LDA gives SrLaAg2Sb2 (No. 164) (remark: doubtful: it includes the strain energy of another functional's geometry) an enthalpy of formation of -0.8 eV/atom.
r2SCAN gives ordered CdS0.25Se0.5Te0.25 (No. 82) an elastic constant C33 of 61.36 GPa, an elastic constant C44 of 21.98 GPa, a maximum phonon frequency at Γ (simulation cell) of 252.3 cm-1, a VRH Poisson's ratio of 0.362, an isotropic aggregate V_P of 3.610 km/s and a speed of sound (shear waves, polycrystal) of 1.677 km/s.
PET-MAD-S 1.6 (machine-learned potential) predicts that YSc2InN (No. 123) has an elastic constant C44 of 64.46 GPa, a VRH Poisson's ratio of 0.193, an isotropic aggregate V_P of 5.760 km/s, a speed of sound (shear waves, polycrystal) of 3.552 km/s and a θ_D from the mean sound velocity of 434.2 K.
PBEsol+D3 gives PNO2F6 (No. 65) (remark: doubtful: it relaxed to a cell whose proportions differ from the given one's by over 8%) a CBM effective mass of 8.89 mₑ.
LDA gives ZrNi2As2 (P-3m1) a N(E) within ~0.2 eV of E_F of 0.631 states/eV per atom.
LDA gives CsMg2Cd2P3 (No. 166) a volume of 24 A^3/atom.
r2SCAN gives TiCoCuSn (No. 216) a volume of 14 A^3/atom.
WC gives ScPtPdIn (F-43m) a N(E) within ~0.2 eV of E_F of 0.480 states/eV per atom and an average v_F of 6.635 10⁵ m/s.
PET-MAD-S 1.6 (machine-learned potential) predicts that CuInAl3GaO8 (R3m) (-1% biaxial strain in the (0001) plane) has a strain energy per atom of 2.050 meV per atom and an average in-plane normal stress (+ tensile, − compressive) of -3.366 GPa.
rev-vdW-DF2 predicts that HfSnS4 (No. 15) has a frequency of the lowest Γ-point optical mode (negative values denote imaginary frequencies) of 35.69 cm-1.
HSE06+D3(BJ) gives CdI2-type tin(IV) selenide a calculated E_g (direct) of 1.887 eV. When SnSe2 (P-3m1) is measured, the smallest direct gap is 1.62 eV (CdI2 type (C6), direct transition, optical absorption).
BEEF-vdW gives AgZnSO4F (No. 15) a CBM effective mass of 0.47 mₑ.
mBEEF predicts that ZrNbRe2 (No. 123) ([100]–[001] shear strain: +1.12%) has a calculated VBM–CBM gap of 0.0 eV.
HSE06 gives Ta2PtPd (No. 65) (+1% isotropic strain within the (001) plane) (remark: without LO-TO splitting) a highest-frequency Γ mode without LO–TO splitting of 198 cm-1.
HSE06 gives LaScCu2O4 (No. 164) (at the lattice parameters of YScCu2O4) a calculated VBM–CBM gap of 3.4 eV.
r2SCAN gives ordered Sn0.25Si0.75 (No. 8) a maximum phonon frequency at Γ (simulation cell) of 473.1 cm-1.
LDA predicts that CaRhSi5 (P4/mmm) has a volume of 16 A^3/atom.
HSE06 gives FrTl2NbS4 (No. 121) (uniaxially strained by +0.8% along [110]) a calculated E_g (direct) of 3.347 eV.
PET-OMat-S (machine-learned potential) gives Ir2PtNiAl2 (No. 99) a Voigt–Reuss–Hill shear modulus of 87.84 GPa, an E_VRH of 232.3 GPa, an elastic constant C11 of 306.4 GPa, an elastic constant C12 of 156.3 GPa, an elastic constant C13 of 188.9 GPa and an elastic constant C33 of 281.1 GPa.
TASK gives SnTiS2Se2 (No. 156) a calculated E_g (direct) of 0.563 eV.
HSE06 gives WTiMo2Te8 (No. 25) (remark: doubtful: it includes the strain energy of another functional's geometry) an enthalpy of formation of -0.3 eV/atom.
LDA predicts that ZrAgGe2 (P4/nmm) (remark: doubtful) has a N(E) within ~0.2 eV of E_F of 0.436 states/eV per atom.
r2SCAN gives InAl2P3 (No. 119) a Voigt–Reuss–Hill shear modulus of 45.17 GPa, an E_VRH of 114.8 GPa, an elastic constant C11 of 153.8 GPa, an elastic constant C12 of 34.32 GPa and an elastic constant C13 of 62.90 GPa.
r2SCAN gives Sr3AsP (No. 59) a calculated VBM–CBM gap of 1.3 eV.
r2SCAN predicts that ordered GaP0.6Sb0.4 (No. 160) (uniaxially strained by -0.8% along [11-20]) has a frequency of the lowest Γ-point optical mode (negative values denote imaginary frequencies) of 38.81 cm-1.
HSE06 predicts that β-magnesium silver antimonide (+0.75% isotropic strain within the (100) plane) has a frequency of the lowest Γ-point optical mode (negative values denote imaginary frequencies) of 43.97 cm-1.
PET-OMat-S (machine-learned potential) predicts that TaV3Pt4Al4 (No. 215) has an enthalpy of formation of -0.6 eV/atom.
r2SCAN+SOC predicts that Ge4SnSi2C (No. 6) has a N(E) within ~0.4 eV of E_F of 0.180 states/eV per atom and an E_mix (ref. Ge4Si3C and Ge4Sn3C, both Pm) of 90.41 meV per atom.
PBEsol predicts that Ta2Ti2CN (No. 44) has a N(E) within ~0.2 eV of E_F of 0.492 states/eV per atom, a Voigt–Reuss–Hill shear modulus of 84.75 GPa, an E_VRH of 225.1 GPa, an intraband plasma frequency ω_p (isotropic average) of 3.200 eV, a ⟨ρλ⟩ (orientational average) of 17.69 10⁻¹⁶ Ω m² and a VRH Poisson's ratio of 0.328.
r2SCAN gives ZrSc2Al9 (No. 164) a volume of 17 A^3/atom.
HSEsol predicts that LuCuSi (No. 186) has a N(E) within ~0.2 eV of E_F of 0.103 states/eV per atom.
PBEsol+D3(BJ) gives RbCdP (No. 194) an enthalpy of formation of -0.3 eV/atom.